{"compound": "*SiH3 → *SiH2 + *H on C54-TiSi2(111) (Si-terminated)", "method": "r²SCAN+rVV10//rev-vdW-DF2", "remark": "the same calculation in rev-vdW-DF2 missed its lab check", "activation energy from the adsorbed reactant [eV]": 0.26}
{"compound": "decomposition of adsorbed Mo(CH2CHCHCH2)(CH2CHCHCH) to adsorbed Mo(CH2CHCHCH2) and adsorbed CH2CHCHCH on the Mo(110) surface", "method": "RPBE//rev-vdW-DF2", "activation energy from the adsorbed reactant [eV]": 0.92}
{"compound": "the reaction cyclo[C(C(CH2)(CH3))CHCHC(CH3)(O)CHCH]* → cyclo[C(C(CH)(CH3))CHCHC(CH3)(O)CHCH]* + H* on Ru(10-11)", "method": "rev-vdW-DF2", "remark": "this method missed its lab check", "activation energy from the adsorbed reactant [eV]": 0.60}
{"compound": "reaction IrCp(CO)2* → Ir(CO)2* + (Cp)* on Ir(111)", "method": "optB88-vdW//rev-vdW-DF2", "remark": "the same calculation in rev-vdW-DF2 missed its lab check", "activation energy from the adsorbed reactant [eV]": 0.43, "TS energy vs. gas-phase reactant [eV]": -3.02}
{"compound": "reaction CO2* → CO* + O* on Si-terminated CoSi2(111) precovered with 3.6 CO per nm²", "system": "A = 1.12 nm²", "method": "r²SCAN+rVV10//rev-vdW-DF2", "remark": "the same calculation in rev-vdW-DF2 missed its lab check on clean surfaces' barriers", "activation energy from the adsorbed reactant [eV]": 0.98, "E_TS − E(separately adsorbed products) [eV]": 0.33, "difference in gas-referenced transition-state energy between the covered and clean surfaces (covered − clean) [eV]": -0.21}
{"compound": "C2H6* → C2H5* + H* on the N-terminated ε-TaN(10-11) surface", "method": "optB88-vdW//rev-vdW-DF2", "remark": "the same calculation in rev-vdW-DF2 missed its lab check", "activation energy from the adsorbed reactant [eV]": 0.39, "TS energy vs. gas-phase reactant [eV]": -0.23}
{"compound": "the reaction CH3CH(CH3)NCHCHNH* → CH3CH(CH3)NCHCHN* + H* on Ni/Si-terminated NiSi(111)", "method": "r²SCAN+rVV10//rev-vdW-DF2", "remark": "the same calculation in rev-vdW-DF2 missed its lab check; the surface itself rearranges", "activation energy from the adsorbed reactant [eV]": 1.47}
{"compound": "the reaction cyclo[CH(CH3)CH2CH2CH2CH2]* → cyclo[C(CH3)CH2CH2CH2CH2]* + H* on Al/Sc-terminated Al3Sc(111)", "method": "RPBE//rev-vdW-DF2", "remark": "the reactant is unbound in this method, so this means little", "activation energy from the adsorbed reactant [eV]": 1.59}